Simulation summary

Within PBEsol ΔSCF on r2SCAN+rVV10 geometries, a C atom (bonded to 3 H and Al; one of 2 alike) of intact adsorbed AlHMe2 on non-crystalline SiO2 carrying 4.1 OH per nm² of surface (surface coverage 0.69 nm⁻²) (remark: not checked against measurements; one small patch, and a learned potential made the glass; the surface is metastable, as it has a lower form; at best metastable, as a reacted form is lower) is found to have a core-level C 1s binding-energy shift (relative to C bonded to 3 H and Al in gaseous AlHMe2) of -1.31 eV.